Calculated properties

| compound | space group | method | result |
|---|---|---|---|
| KAgB2Cl8 | R-3 | r²SCAN + SOC | spin splitting of the valence band 0.00 meV; linear spin-splitting coefficient for holes 0.00 eV Å; conduction-band spin splitting 0.00 meV; spin-splitting strength α in the conduction band 0.00 eV Å |
| Sr3Al3N5 | P-1 | r²SCAN + SOC | spin splitting of the valence band 0.00 meV; linear spin-splitting coefficient for holes 0.00 eV Å; conduction-band spin splitting 0.00 meV; spin-splitting strength α in the conduction band 0.00 eV Å |
| orthorhombic KTl | Cmce, #64 | r²SCAN + SOC | spin splitting of the valence band 0.00 meV; linear spin-splitting coefficient for holes 0.00 eV Å; conduction-band spin splitting 0.00 meV; spin-splitting strength α in the conduction band 0.00 eV Å |
| tetragonal La2SeSF2 | P4mm, #99 | r²SCAN + SOC | spin splitting of the valence band 0.00 meV; conduction-band spin splitting 0.00 meV |